First-principles data

gaseous AlMe(NHMe), name: methyl(methylamido)aluminium
functional: ωB97M-V//ωB97X-D3(BJ)
Al 3s share of the extra electron's orbital in the relaxed anion: 38 %
Al 3p share of the extra electron's orbital in the relaxed anion: 34 %
C 2p share of the extra electron's orbital in the relaxed anion: 9 %
H 1s share of the extra electron's orbital in the relaxed anion: 5 %
share of the extra electron's orbital in the relaxed anion that lies outside the free atoms' occupied shells: 9 %
root-mean-square radius of the extra electron's orbital in the relaxed anion: 2.2 Å

gaseous AlCl(OtBu), name: (tert-butoxo)chloroaluminium
functional: ωB97M-V//ωB97X-D3(BJ)
Al 3s share of the extra electron's orbital in the relaxed anion: 54 %
Al 3p share of the extra electron's orbital in the relaxed anion: 23 %
Cl 3p share of the extra electron's orbital in the relaxed anion: 12 %
share of the extra electron's orbital in the relaxed anion that lies outside the free atoms' occupied shells: 4 %
root-mean-square radius of the extra electron's orbital in the relaxed anion: 2.0 Å